Simulation summary

Q: What does RPBE//rev-vdW-DF2 give for AlH(CH3)2 adsorbed on η2-CuAl(001) terminated by Al and Cu (axes b < c < a) (remark: the same calculation in rev-vdW-DF2 missed its lab check on binding energies)?
A: The Gibbs free energy change on adsorption (harmonic) at 200 °C and 10 Pa is 0.38 eV, the Gibbs free energy change on adsorption (harmonic) at 300 °C and 10 Pa is 0.66 eV and the Gibbs free energy change on adsorption (harmonic) at 400 °C and 10 Pa is 0.93 eV.